DFT results

Formula, Symmetry, Theory, Theoretical E_gap [eV]
In3P2As, Cm, GGA-PBEsol, 0.18